Formula & Case & Method & Remark & Result \\
\hline
amorphous InGaZnO4 cooled from the melt at 270 K/ps & Ga atom (bonded to 4 O; 2.60 Å from the defect) at interstitial H (charge +1; as a hydroxyl; nearest metals Zn at 2.5 Å, Ga at 2.6 Å, In at 2.6 Å, Zn at 2.9 Å and In at 3.1 Å) & DFT (r2SCAN) & such values missed their lab check; a learned potential made the glass; the sign means little, as η is near 1 & C_Q(⁷¹Ga) -21.3 MHz; ηQ 0.96 \\
a-Ga2O3 & Ga atom (bonded to 4 O at 1.85 to 1.88 Å) (the lower in coupling of 2 such), pristine, quenched model 4 & HSE06 on r2SCAN geometries & such values missed their lab check; a learned potential made the glass & C_Q(⁷¹Ga) 21.1 MHz \\
amorphous mixed oxide of indium, gallium and zinc in the atomic proportions 1:3:2 & Ga atom (bonded to 4 O; 2.80 Å from the defect) at an O vacancy (charge +2; the missing O was bonded to 1 In and 2 Ga; nearest metals Ga at 2.3 Å, In at 2.3 Å, Ga at 2.8 Å, Ga at 3.2 Å and Ga at 3.2 Å) & LAK on r2SCAN geometries & such values missed their lab check; a learned potential made the glass & C_Q(⁷¹Ga) -8.9 MHz \\
amorphous mixed oxide of indium, gallium and zinc in the atomic proportions 2:3:1 & Ga atom (bonded to 4 O; 2.63 Å from the defect) at interstitial H (charge -1; as a hydroxyl; nearest metals Zn at 2.5 Å, Ga at 2.6 Å, In at 2.8 Å, In at 2.9 Å and In at 3.0 Å) & HSE06 on r2SCAN geometries & such values missed their lab check; a learned potential made the glass; metals trap two of the electrons, and in HSE06 such forms are almost never as stable as charge +1; includes a lasting rearrangement of the glass; the sign means little, as η is near 1 & C_Q(⁷¹Ga) -20.9 MHz \\